DFT results

amorphous P8Se92 / r2SCAN+rVV10 (remark: a learned potential made the glass) / density 4.050 g/cc / Young's modulus 11.9 GPa / average coordination number 2.08 / average bond length 2.339 Å / formation energy E_f 0.0774 eV/atom
melt-quenched amorphous As0.18Sb0.33Se0.49 / r2SCAN+rVV10 (remark: a learned potential made the glass) / density 5.197 g/cc / Young's modulus 21.4 GPa / average coordination number 2.58 / average bond length 2.619 Å / formation energy E_f -0.108 eV/atom
melt-quenched amorphous As0.05Te0.45Se0.5 / r2SCAN+rVV10 (remark: a learned potential made the glass) / density 5.105 g/cc / Young's modulus 16.3 GPa / average coordination number 2.18 / average bond length 2.598 Å / formation energy E_f 0.0909 eV/atom
amorphous Ga0.57Ge0.23W0.2O1.92 / r2SCAN+rVV10 (remark: a learned potential made the glass) / density 5.112 g/cc / Young's modulus 68.9 GPa / avg. CN of cations 4.60 / average bond length 1.854 Å / formation energy E_f -1.98 eV/atom
a-Fe0.77B0.15C0.08 / r2SCAN (remark: a learned potential made the glass) / density 7.297 g/cc / average coordination number 11.9 / average bond length 2.458 Å / formation energy E_f 0.0946 eV/atom
melt-quenched amorphous La0.5Pb0.19Hf0.17Bi0.14O1.49 / r2SCAN+rVV10 (remark: a learned potential made the glass) / density 7.487 g/cc / Young's modulus 67.8 GPa / avg. CN of cations 5.70 / average bond length 2.360 Å / formation energy E_f -2.99 eV/atom
melt-quenched amorphous Zr0.53Pb0.24Ti0.23O1.76 / r2SCAN+rVV10 (remark: a learned potential made the glass) / density 5.870 g/cc / Young's modulus 84.8 GPa / avg. CN of cations 5.88 / average bond length 2.175 Å / formation energy E_f -3.14 eV/atom
melt-quenched amorphous SiYAlOxNy (Si:Y:Al = 51:25:24, O:N = 54:46) / r2SCAN+rVV10 (remark: a learned potential made the glass) / density 3.627 g/cc / Young's modulus 142 GPa / avg. CN of cations 4.66 / average bond length 1.959 Å / formation energy E_f -2.35 eV/atom
a-Mo0.27W0.23Co0.1B0.4 / r2SCAN (remark: a learned potential made the glass) / density 11.45 g/cc / average coordination number 11.3 / average bond length 2.522 Å / formation energy E_f -0.0410 eV/atom
melt-quenched amorphous Ge0.36Se0.64 / r2SCAN+rVV10 (remark: a learned potential made the glass) / density 4.201 g/cc / Young's modulus 17.4 GPa / average coordination number 2.71 / average bond length 2.386 Å / formation energy E_f -0.198 eV/atom
amorphous Mg50Si50 oxynitride with 15% N / r2SCAN+rVV10 (remark: a learned potential made the glass) / density 2.847 g/cc / Young's modulus 115 GPa / avg. CN of cations 4.41 / average bond length 1.869 Å / formation energy E_f -2.70 eV/atom
amorphous W53Ir30B10Pt7 / r2SCAN (remark: a learned potential made the glass) / density 18.95 g/cc / average coordination number 11.9 / average bond length 2.747 Å / formation energy E_f 0.0680 eV/atom
melt-quenched amorphous Si0.5La0.33B0.17O1.75 / r2SCAN+rVV10 (remark: a learned potential made the glass) / density 3.859 g/cc / Young's modulus 64.1 GPa / avg. CN of cations 4.92 / average bond length 2.031 Å / formation energy E_f -3.21 eV/atom
amorphous Fe64P21Cr10Co5 / r2SCAN (remark: a learned potential made the glass) / density 6.964 g/cc / average coordination number 12.1 / average bond length 2.576 Å / formation energy E_f -0.0891 eV/atom
melt-quenched amorphous Ge0.38As0.12Sb0.16Te0.34 / r2SCAN+rVV10 (remark: a learned potential made the glass) / density 5.532 g/cc / Young's modulus 31.9 GPa / average coordination number 3.11 / average bond length 2.667 Å / formation energy E_f 0.0857 eV/atom
amorphous Si41Y32Al27 oxynitride with 20% N / r2SCAN+rVV10 (remark: a learned potential made the glass) / density 3.696 g/cc / Young's modulus 120 GPa / avg. CN of cations 4.91 / average bond length 1.989 Å / formation energy E_f -2.93 eV/atom